Simulation summary

- Zr2GeSiO8 (space group Cmmm, No. 65): GGA-PBE E_f -2.6 eV/atom
- W2Ti2Si3Ge (space group Pmm2, No. 25): BLYP E_f 0.0 eV/atom
- WMoGe2Si2 (space group Amm2, No. 38): GGA-PBE E_f -0.2 eV/atom
- Hf2MoSi6 (space group I4/mmm, No. 139): SCAN (remark: doubtful: it includes the strain energy of another functional's geometry) E_f -0.3 eV/atom
- ScYO3 (space group C2/m, No. 12): SevenNet-0+D3(BJ) (machine-learned potential) E_f -3.6 eV/atom
- TiWC (space group P3m1, No. 156): GGA-PBEsol E_f -0.5 eV/atom
- Ga5AlP6 (space group P31m, No. 157): DFT-LDA E_f -0.5 eV/atom
- SnGe2C (space group P-6m2, No. 187): PW91 E_f 0.5 eV/atom
- La2YLuO6 (space group Pm, No. 6): DFT-LDA E_f -3.9 eV/atom
- SrPbIr2O6 (space group Pmn21, No. 31): SevenNet-l3i5 (machine-learned potential) E_f -1.2 eV/atom
- Hf2CSn MAX phase (space group P63/mmc, No. 194): WC (remark: doubtful: it includes the strain energy of another functional's geometry) E_f -0.8 eV/atom
- K2SnCl6 (space group Fm-3m, No. 225): MACE-MPA-0+D3(BJ) (machine-learned potential) E_f -1.7 eV/atom; vs measured: formation enthalpy = -1518 kJ/mol (single crystal, 298 K)
- WN (space group P63mc, No. 186): GGA-PBE (remark: doubtful: it includes the strain energy of another functional's geometry) E_f -0.1 eV/atom; vs measured: WN (δ, WC-type, P-6m2): formation enthalpy = -24.5 kJ/mol (298 K)
- Nb6SiAs (space group Pm-3, No. 200): WC (remark: doubtful: it includes the strain energy of another functional's geometry) E_f -0.4 eV/atom
- RuFeO3 (space group R3m, No. 160): vdW-DF-C09 (remark: doubtful: it includes the strain energy of another functional's geometry) E_f -0.6 eV/atom
- SnSiO4 (space group F-43m, No. 216): GGA-PBE E_f -1.9 eV/atom